Computed values

[DFT (PBEsol)] interstitial B at the Σ3 (112)[1-10] symmetric tilt grain boundary in CsCl-type RuAl, 1.15 solute atoms per nm² (remark: not checked against measurements): E_seg (best site, relative to the matching site in bulk RuAl, negative if bound) = -1.36 eV
[harmonic transition-state theory on optB88-vdW//rev-vdW-DF2] reaction CH2CH* + O* → CH2C* + OH* on the Mo(321) surface (remark: the same calculation in rev-vdW-DF2 missed its lab check on barriers): log10 of the forward rate coefficient in s⁻¹ per surface site at 200 °C, for unit coverages of the reactants = 1.4, log10 of the forward rate coefficient in s⁻¹ per surface site at 300 °C, for unit coverages of the reactants = 3.5, log10 of the forward rate coefficient in s⁻¹ per surface site at 400 °C, for unit coverages of the reactants = 5.0, base-10 logarithm of the per-site reverse rate constant in s⁻¹ at 300 °C and unit coverages = 5.2
[hybrid DFT (HSE06)] Zn_Sn point defect in suspended monolayer 1T-SnS2 (remark: the same atoms are lower as another defect; one charge is never the lowest in HSE06 (negative U); such values missed their lab check): (0/1+) thermodynamic transition level above the valence band edge = 0.35 eV, (0/1+) thermodynamic transition level below the conduction band edge = 2.17 eV, ε(+1/0) vs. vacuum = -7.09 eV
[RPBE ΔSCF on r²SCAN+rVV10 geometries] bare Ru(0001) surface, N atom (bonded to 2 C and Al, and to Ru of the surface; one of 3 alike) of intact adsorbed Al(NMe2)3, surface coverage 0.99 nm⁻² (remark: not checked against measurements): core-level N 1s binding-energy shift (relative to N bonded to 2 C and Al in gaseous Al(NMe2)3, after adding the adsorbate-free surface's work function) = 0.21 eV
[r²SCAN + T-matrix] gallium monoarsenide (GaAs), Er_Ga, charge state q = 0 (remark: not checked against measurements): frequency of resonant phonon scattering = 1.4 THz
[DD-PBE0 on HSE06 geometries] alpha-quartz silicon(IV) oxide (No. 154), H_i–Ga_Si center, charge -1, spin 1/2, about C1 symmetry, nucleus: O with 1 Si at 1.57 Å and 1 Ga at 1.82 Å, 1.82 Å from the atom with the most spin (remark: this charge is never the stable one): a_iso(¹⁷O) = -93.2 MHz, uniaxial hyperfine constant b of the oxygen-17 nucleus (A∥ = a + 2b) = -10.0 MHz, electric quadrupole interaction constant eQV_zz/h of O-17 = -4.84 MHz, integrated spin magnetization in the atom's Voronoi volume = 0.069 electrons
[transition-state theory on r²SCAN+rVV10] Si(100)-(2×1) passivated with one Cl per dimer atom (two per dimer), etch step (*Si)SiCl3 → *SiCl + SiCl2(g) (SiCl2 leaving; once the site has reacted with 2 Cl2; Ge in place of one of the site's Si neighbours), cell area 1.18 nm² (remark: this method missed its lab check on barriers; includes the strain of a crowded layer): log10 of the rate coefficient for barrier crossing in s⁻¹ at 25 °C = -2.4, log10 of the rate coefficient for barrier crossing in s⁻¹ at 250 °C = 4.3, log10 of the rate coefficient for barrier crossing in s⁻¹ at 600 °C = 7.8
[HSE06 on r²SCAN geometries] amorphous GaZnO_x (Ga/Zn = 1/1), Ga atom (neighbours O at 1.87, 1.89, 1.91, 1.96 and 2.14 Å; nearest metal Zn at 2.78 Å; 4.55 Å from the defect) at an O vacancy (charge +1; the missing O was bonded to 1 Ga and 3 Zn; nearest metals Ga at 1.9 Å, Zn at 2.5 Å, Zn at 2.6 Å, Zn at 2.7 Å and Ga at 3.6 Å) (remark: not checked against measurements; a learned potential made the glass; this method's Ga and In couplings were 30 to 70% too small in two measured radicals; the isotropic part lacks core polarization; this form is never the stable one in HSE06): a_iso for ⁶⁹Ga = 71.1 MHz, principal value of A(⁶⁹Ga) with the smallest magnitude = 67.3 MHz, intermediate-magnitude principal component of the gallium-69 hyperfine interaction = 67.8 MHz, principal ⁶⁹Ga HFCC (largest in magnitude) = 78.0 MHz
[r²SCAN+rVV10] EtNH2 adsorbed on hydroxylated monoclinic HfO2(-111), with 2.3 terminal OH and 2.3 bridging OH per nm², coverage 0.76 per nm², intact: net Bader charge of the adsorbate = 0.07 e, adsorption-induced vacuum level shift = -0.51 eV
[DFT (r2SCAN)] wurtzite ZnO (P63mc), C on O's site, charge -1, Cs symmetry, local vibrational mode: the highest of 3, mainly a stretch of Zn-C: fraction of the mode's kinetic energy localized on the defect's C atom = 0.82, kinetic energy fraction of the mode localized on a Zn neighbor at 1.94 Å from the defect C = 0.05, vibration angle of the defect's C atom with respect to the c-axis = 79 degrees
[RPBE//rev-vdW-DF2] N2 on the Si/Ti-terminated C54 TiSi2(131) surface (a < b < c setting) (remark: the same calculation in rev-vdW-DF2 missed its lab check): Ead (negative = bound) = -0.14 eV, E_f (vs. NH3(g), H2(g)) = 1.47 eV
[HSE06 ΔSCF on r²SCAN geometries] amorphous InZnO_x (In/Zn = 5/1), defect-free, melt-quenched sample 2 (remark: such values missed their lab check; a learned potential made the glass): change in the site-averaged binding-energy spacing ΔEB(O 1s − In 3d) on going from crystalline In2O3 to the sample = -0.18 eV, change in the site-averaged binding-energy spacing ΔEB(O 1s − Zn 2p) on going from crystalline ZnO to the sample = -0.34 eV
[LAK + Boltzmann transport with a constant mean free path] hexagonal scandium ruthenium silicide (ScRuSi) (No. 189), cell and coordinates from the r²SCAN meta-GGA (remark: not checked against measurements): orbital contribution to the transverse MR ratio (3-axis avg., B·λ = 100 T·nm) = 1.4 %, orbital contribution to the transverse MR ratio (3-axis avg., B·λ = 1000 T·nm) = 52 %, longitudinal orbital magnetoresistance Δρ/ρ at Bℓ = 100 T nm, averaged over three axes = 0.96 %, longitudinal orbital magnetoresistance Δρ/ρ at Bℓ = 1000 T nm, averaged over three axes = 29 %
[DFT (r2SCAN)] amorphous InGaO_x (In/Ga = 3/1), In atom (bonded to 6 O; to 5 O without the defect; 2.49 Å from the defect) at interstitial H (charge +1; as a hydroxyl; nearest metals In at 2.5 Å, In at 2.7 Å, In at 2.7 Å, In at 2.9 Å and In at 3.0 Å) (remark: not checked against measurements; a learned potential made the glass; includes a lasting rearrangement of the glass; without the cell's charged background, about 0.2 eV higher per unit of positive charge; with the core hole its sign may differ): initial-state ΔBE(In 1s) vs. the In mean in the defect-free film = 0.29 eV, In 1s BE shift (initial state only, same atom, defective minus pristine) = 0.33 eV
[HSE06-D3(BJ)//r²SCAN+rVV10] fluorinated β-Ga2O3(010), with 11.6 F per nm², ligand transfer F* + AlCl(CH3)2 → CH3* + AlFCl(CH3), which hands CH3 to a top Ga atom (originally bonded to 3 F and 2 O; already with 1 CH3 in place of as many F), 1.37 nm² cell (remark: r2SCAN+rVV10 missed its lab check on barriers; a higher saddle may lie on the way; a lower path may exist; the barrier may be largely the molecule's release from another site; the surface is metastable, as it has a lower form): activation barrier relative to the adsorbed state = 1.84 eV, transition-state energy vs. reactants at infinite separation = -0.08 eV, energy barrier of the back reaction from the adsorbed products = 0.54 eV
[ωB97M-V//ωB97X-D3(BJ)] the gas-phase ion-pair formation e⁻ + GaCl(NMe3) → GaCl⁻ + NMe3⁺ + e⁻ (remark: not checked against measurements): 0 K thermochemical threshold energy = 8.12 eV
[PBEsol + defect scattering theory] cubic metallic rhodium (Rh) (No. 225), Br_Rh: Δρ0/c in the dilute limit = 4.42 μΩ cm per at.%
[PBEsol ΔSCF on r²SCAN+rVV10 geometries] clean GaP(110) (remark: its calibration, in a metal, may not carry over): gallium 2p3/2 ionisation energy (interior line, approx. 4 Å below the surface, relative to vacuum, calibrated against a single measured line) = 1121.88 eV
[HSE06 on r²SCAN geometries] a-InGaZnO4 (cooling rate 3 K/ps), O atom (neighbours Ga at 1.85 Å (which has 3 O), In at 2.19 Å (5 O), In at 2.20 Å (6 O); 3.21 Å from the defect) at an O vacancy (charge +1; the missing O was bonded to 1 Ga and 3 Zn; nearest metals Ga at 1.9 Å, Zn at 2.1 Å, Zn at 2.8 Å, Zn at 3.1 Å and Ga at 3.3 Å) (remark: a learned potential made the glass; it may ionize in a larger cell; this form is never the stable one in HSE06): s-channel spin population in the atom's projector augmented-wave sphere = 0.005 electrons, p-orbital spin population in the atom's PAW sphere = 0.052 electrons
[r²SCAN with HSE06 band edges] ferroelectric orthorhombic zirconium oxide, Ar_i, under the most favourable growth conditions for the dopant, Δμ_Ar = 0 eV relative to the elemental phase (remark: a lower state may be missing; an unsure finite-size correction; not checked against measurements): formation energy in the +4 charge state with the Fermi level at the valence band maximum = 2.50 eV
[DFT (r2SCAN)] amorphous phase of In-Ga-Zn-O with 5:1:6 cation stoichiometry, O atom (of a hydroxyl; neighbours Zn at 2.08 Å (which has 4 O), Zn at 2.13 Å (5 O), Zn at 2.16 Å (5 O); H at 0.978 Å; 0.98 Å from the defect) at interstitial H (charge -1; as a hydroxyl; nearest metals Zn at 2.3 Å, Zn at 2.4 Å, Zn at 2.8 Å, Zn at 2.8 Å and In at 2.8 Å) (remark: not checked against measurements; a learned potential made the glass; it may ionize in a larger cell; metals trap two of the electrons, and in HSE06 such forms are almost never as stable as charge +1; includes a lasting rearrangement of the glass; without the cell's charged background, about 0.2 eV higher per unit of positive charge; with the core hole its sign may differ): initial-state ΔBE(O 1s) vs. the O mean in the defect-free film = 0.16 eV, O 1s BE shift (initial state only, same atom, defective minus pristine) = -0.15 eV
[ωB97M-V//ωB97X-D3(BJ)] removal of one neutral hydrogen atom from TaH2F2⁺ in vacuum to leave TaHF2⁺ (remark: not checked against measurements): dissociation energy at 0 K = 3.12 eV
[harmonic transition-state theory on optB88-vdW//rev-vdW-DF2] the reaction Ni(CH3N(CH3)CH2C(CH3)O)* → Ni* + CH3N(CH3)CH2C(CH3)O* on Ni-terminated δ-Ni2Si(100) (axes b < a < c) (remark: the same calculation in rev-vdW-DF2 missed its lab check on barriers; no saddle, as the path falls straight to the products): log₁₀ of the forward rate constant kf (s⁻¹) at 200 °C = 8.8, log₁₀ of the forward rate constant kf (s⁻¹) at 300 °C = 9.5, log₁₀ of the forward rate constant kf (s⁻¹) at 400 °C = 9.9, base-10 logarithm of the per-site reverse rate constant in s⁻¹ at 300 °C and unit coverages = 10.2
[optB88-vdW//rev-vdW-DF2] CHNH on Ni/Si-terminated NiSi(111) (remark: the same calculation in rev-vdW-DF2 missed its lab check): formation energy referenced to gas-phase CH4, NH3 and H2 = 0.67 eV
[PBEsol (partly with r²SCAN force constants) + T-matrix and Boltzmann transport] zinc-blende GeSi (F-43m), Re on Si's site, ordered model, charge -1, no free-carrier scattering, 1e20 defects/cm³ (remark: the same calculation in r2SCAN missed its lab check on dopants that give free carriers; the real, disordered material conducts heat much less well): κ_lat(200 K) = 48.4 W/(m K), κ_lat(400 K) = 29.2 W/(m K), κ_lat(600 K) = 21.8 W/(m K)
[hybrid DFT (HSE06)] 2H-MoTe2 (P63/mmc), H on Te's site: nearest-neighbour H–Mo distance, charge state +1 = 2.09 Å, Δr(H) from the lattice site, q = +1 = 0.91 Å, nearest-neighbour H–Mo distance, charge state 0 = 1.91 Å, Δr(H) from the lattice site, q = 0 = 1.06 Å, nearest-neighbour H–Mo distance, charge state -1 = 1.95 Å, Δr(H) from the lattice site, q = -1 = 1.04 Å
[ωB97M-V//ωB97X-D3(BJ)] gaseous In(AsH3), name: (arsine)indium: E(cation, optimized) − E(cation, neutral geometry) = -0.11 eV, anion relaxation energy (E_relaxed − E_neutral geometry) = -0.08 eV
[hybrid DFT (HSE06)] V_O near the Al2O3/Al0.25Ga0.75N(0001) interface, a-Al2O3/Al0.25Ga0.75N(000-1) N-face, interface 2, 2.9 Å into the a-Al2O3, site bonded to 3 Al (remark: one site in one model; this method missed its lab check): a_iso (27Al, atom with the most spin, q = +1) = 417.2 MHz
[optB88-vdW//rev-vdW-DF2] hexagonal W-Al compound WAl5 (10-11) (No. 182), outer planes as cut: W/Al/Al/Al at depths of 0.0/0.3/0.6/1.0 Å (remark: not checked against measurements): work function = 4.4 eV
[DFT (r2SCAN)] amorphous phase of In-Ga-Zn-O with 1:2:1 cation stoichiometry, Zn atom (neighbours O at 1.91, 1.97, 2.05 and 2.12 Å; nearest metal In at 3.04 Å; 2.04 Å from the defect) at an O vacancy (charge +1; the missing O was bonded to 2 Ga and 1 Zn; nearest metals Ga at 1.7 Å, Zn at 2.0 Å, Ga at 2.6 Å, Zn at 3.4 Å and Ga at 3.5 Å) (remark: a learned potential made the glass; this form is never the stable one in HSE06): s-channel spin population in the atom's projector augmented-wave sphere = 0.002 electrons, p-orbital spin population in the atom's PAW sphere = 0.006 electrons, net spin of d character in the atom's projector augmented-wave sphere = 0.013 electrons
[PBEsol on r²SCAN geometries] thallium interstitial in hydrogenated silicon nitride glass (SiN:H), 20 at.% hydrogen, charge state +1, averaged over cells (remark: not checked against measurements; the glass is a bond-switching model; the guest binds to a flaw of the glass in some cells): Em (10 Å, from lowest-energy site) = 2.35 eV
[DFT (r2SCAN)] amorphous phase of In-Ga-Zn-O with 1:3:6 cation stoichiometry, O atom (bonded to 1 In, 1 Ga and 2 Zn; to 1 In, 1 Ga and 1 Zn without the defect; 3.91 Å from the defect) at interstitial H (charge -1; as a hydroxyl; nearest metals Zn at 2.4 Å, Zn at 2.4 Å, Zn at 2.6 Å, Ga at 2.7 Å and Ga at 2.8 Å) (remark: not checked against measurements; a learned potential made the glass; metals trap two of the electrons, and in HSE06 such forms are almost never as stable as charge +1; includes a lasting rearrangement of the glass; without the cell's charged background, about 0.2 eV higher per unit of positive charge; with the core hole its sign may differ): initial-state ΔBE(O 1s) vs. the O mean in the defect-free film = -0.01 eV, O 1s BE shift (initial state only, same atom, defective minus pristine) = 0.42 eV